Calculated properties

[r2SCAN] a-Ga-Zn-O (cation ratio Ga:Zn = 1:5), O atom (bonded to 3 Zn; 2.98 Å from the defect) at an O vacancy holding one H (charge -1; as H on metal; the missing O was bonded to 5 Zn; nearest metals Zn at 2.0 Å, Zn at 2.0 Å, Zn at 2.2 Å, Zn at 2.4 Å and Zn at 2.5 Å) (remark: not checked against measurements; a learned potential made the glass; it may ionize in a larger cell; metals trap two of the electrons, and in HSE06 such forms are almost never as stable as charge +1; without the cell's charged background, about 0.2 eV higher per unit of positive charge; with the core hole its sign may differ): O 1s binding energy shift in the initial-state approximation, relative to the O mean in the pristine film = -0.55 eV, initial-state contribution to the O 1s binding energy shift, referenced to the same atom with no defect present = -0.10 eV